Within ωB97M-V/SMD//B3LYP-D4 with no outer waters, [Cu(H<sub>3</sub>SiO<sub>4</sub>)<sub>2</sub>(H<sub>2</sub>O)<sub>4</sub>] in water (octahedral, doublet, ligand bound by 2 O, protonated at O ×6; ligand, in any protonation state: silicate) is found to have a lowest Wiberg bond order from Cu to the ligand's O of 0.24, a highest Wiberg bond order from Cu to the ligand's O of 0.25, a lowest Wiberg bond order from Cu to water of 0.05 and a highest Wiberg bond order from Cu to water of 0.15.